Within r2SCAN+rVV10, SiMe3(NMe2) adsorbed on bare β-Ga2O3(010) (adsorbed as the whole molecule, 0.73 per square nanometre) (remark: the surface is metastable, as it has a lower form) is found to have a shortest bond from adsorbate N to surface Ga of 2.06 Å, a largest Si-N bond length change upon adsorption of 0.121 Å, a largest C-N bond length change upon adsorption of 0.043 Å and a largest Si-C bond length change upon adsorption of -0.015 Å.